formula & space group & system & method & remark & result \\
\hline
RuNi$_3$SiGe & Pm & - & MS-PBEl & - & N(E) within ~0.4 eV of E$_F$ 0.626 states/eV per atom \\
Pd$_2$Se$_3$ & R$\bar{3}$c & (0001) face, 10.9 Å thick film & HSE06 hybrid DFT & - & N(E) within ~0.4 eV of E$_F$ 0.351 states/eV per atom \\
Nb$_4$AuSiC$_2$ & P$\bar{6}$m2 & - & HSE06 hybrid DFT & - & N(E) within ~0.4 eV of E$_F$ 0.368 states/eV per atom \\
Sc$_8$Si & I4/mmm & - & rVV10 & - & N(E) within ~0.4 eV of E$_F$ 1.619 states/eV per atom \\
NiSi$_2$ & Fm$\bar{3}$m & lead replacing nickel (Pb$_{Ni}$), 1/16 substitution & DFT (PBEsol) & - & N(E) within ~0.4 eV of E$_F$ 0.375 states/eV per atom \\
PtPdV$_6$Si$_3$Ge & Pm & - & HISS & - & N(E) within ~0.4 eV of E$_F$ 0.371 states/eV per atom \\
RuIn$_2$BiO$_8$ & Cmmm & neutral ruthenium on the indium site (Ru$_{In}$), 24-atom supercell & r²SCAN+D3(BJ) & - & N(E) within ~0.4 eV of E$_F$ 0.194 states/eV per atom; spin polarization around the Fermi energy -21.33 % \\
Mg5Y3 & Cmmm & - & SG4 & - & N(E) within ~0.4 eV of E$_F$ 0.842 states/eV per atom \\
TaNbMoP3 & Amm2 & neutral P vacancy (next to 2 Nb and 4 Ta), 30-atom cell & HSE06 hybrid DFT & - & N(E) within ~0.4 eV of E$_F$ 0.304 states/eV per atom \\
Nb$_2$Cr & I4/mmm & - & HSE06 hybrid DFT & - & N(E) within ~0.4 eV of E$_F$ 0.785 states/eV per atom \\
PtNb$_2$S$_6$ & - & neutral niobium vacancy (V$_{Nb}$) in a sheet, 27-atom supercell & WC & doubtful: the average over energy may be far from the value at the Fermi level itself, and can even change the other way & N(E) within ~0.4 eV of E$_F$ 0.185 states/eV per atom \\
La$_2$BiTe & R$\bar{3}$m & bromine replacing tellurium (Br$_{Te}$), 1/7 substitution & MS-PBEl & - & N(E) within ~0.4 eV of E$_F$ 0.496 states/eV per atom \\
cubic Nb$_3$Sn & - & - & r²SCAN+rVV10 & - & N(E) within ~0.4 eV of E$_F$ 1.087 states/eV per atom \\
MoIr$_5$Al$_4$ & P4/mmm & neutral molybdenum vacancy (V$_{Mo}$), 40-atom supercell & HSE06 hybrid DFT & - & N(E) within ~0.4 eV of E$_F$ 0.224 states/eV per atom \\
CoSn$_2$ & I4/mcm & gallium replacing cobalt (Ga$_{Co}$), 1/8 substitution & r2SCAN meta-GGA & - & N(E) within ~0.4 eV of E$_F$ 0.497 states/eV per atom \\
ordered Ta$_{0.75}$Nb$_{0.25}$Co$_3$ & Cmmm & neutral tantalum vacancy (V$_{Ta}$) (site 2 of 2), 32-atom supercell & OFR2 & - & N(E) within ~0.4 eV of E$_F$ 0.968 states/eV per atom; spin polarization around the Fermi energy -54.04 %; total magnetization of the cell 18.78 Bohr magnetons; largest on-site spin moment 1.209 Bohr magnetons \\